Computed values

crystal; case; functional; remark; result
gaseous HfCl3(OSiH3); name: trichloro(siloxo)hafnium; binary-encounter-Bethe (BEB) theory on G0W0 levels//ωB97X-D3(BJ); not checked against measurements; "σ_max (total electron-impact ionization) 19.5 Å²; position of the maximum in the electron ionisation cross-section 71 eV"
SiCl2F on the mixed cobalt/silicon-terminated CoSi2 (110) surface; -; rev-vdW-DF2; -; "shortest Si–Co bond length between adsorbate and surface 2.22 Å; adsorbate F–Si bond length 1.61 Å; adsorbate Si–Cl bond length 2.14 Å"
amorphous Al2O3 between Mo(110) electrodes with 6.2 more O per nm²; "added Ti atom (bonded to 4 O at 1.87 to 2.00 Å and 2 Mo at 3.02 to 3.37 Å; 2.3 Å into the amorphous Al2O3 from the electrode's outer plane) at Ti on Al's site (2.3 Å into the amorphous Al2O3 from the electrode's outer plane) in a stack"; r2SCAN; "one small model of the interface; the stack has a lower, rebuilt form; includes a wider rearrangement of the stack; atoms move off their sites"; "Bader partial charge q of titanium (ground state) 1.94 e; number of extra electrons on the core-ionised atom in bands within approximately 1 eV of the Fermi level 1.18"
amorphous In-Ga-Zn oxide (In:Ga:Zn = 3:1:1); "In atom (bonded to 5 O; 3.58 Å from the defect) at interstitial H (charge -1; as a hydroxyl; nearest metals In at 2.6 Å, Zn at 2.8 Å, In at 2.8 Å, In at 2.9 Å and In at 3.0 Å)"; HSE06 on r²SCAN geometries; "such values missed their lab check, which had only other elements; a learned potential made the glass; it may ionize in a larger cell; metals trap two of the electrons, and in HSE06 such forms are almost never as stable as charge +1; includes a lasting rearrangement of the glass"; indium-115 quadrupolar coupling C_Q 239 MHz